Formula; System; Method; Remark; Result
trimethylsilylated α-cristobalite SiO2(101) (2.4 OSiMe3/nm², 2.4 OH/nm²); "C atom (in a molecule with no bond to the surface; bonded to 3 C) of intact adsorbed benzaldehyde, adsorbate coverage of 0.61 per nm²"; HSE06 ΔSCF on r2SCAN+rVV10 geometries; "its lab check passed, but had no case like this; one of several forms of this termination; at best metastable, as a reacted form is lower"; C 1s core ionization energy (relative to the vacuum level of the surface with no adsorbate, calibrated using one experimental peak) 290.25 eV
diamond(100) slab with Cl surface coverage of 2.0 atoms per square nanometre, built from the bare (2×1) surface with symmetric dimers; 1.01 nm^2 surface supercell; r2SCAN+rVV10; "r2SCAN+rVV10's magnetism here may be an artefact; this method missed its lab check on level shifts"; "VBM of the upper half of the slab vs. vacuum -6.04 eV; LUMO energy of the top half of the slab with respect to the vacuum level -4.14 eV"